Computed values

tetragonal Pd$_5$AlI$_2$ in I4/mmm (r2SCAN structure) was studied in r2SCAN + Boltzmann transport with a constant relaxation time (remark: this method missed its lab check on Hall coefficients for a constant mean free path; without dispersion, so weakly bound layers or chains may lie too far apart; so anisotropic that a polycrystal's value can lie far from the mean), where its ordinary weak-field Hall coefficient at 295 K (negative if electron-like) (field along a) equals -1.37 ×10⁻¹⁰ m³/C, its ordinary weak-field Hall coefficient at 295 K (negative if electron-like) (field along c) equals -10.4 ×10⁻¹⁰ m³/C and its ordinary weak-field Hall coefficient at 295 K (negative if electron-like) (averaged over directions) equals -4.38 ×10⁻¹⁰ m³/C. Within TASK on r2SCAN+rVV10 geometries, a tetragonal P4mm PbTiO$_3$(001) ferroelectric capacitor with Pt(001) electrodes under short-circuit boundary conditions (17 cation planes thick, ending in PbO, fcc Pt strained to fit the film, abrupt single-domain model) (remark: not checked against measurements) is found to have an out-of-plane electric field in the film (negative if it opposes the polarization) of -1.5 MV/cm.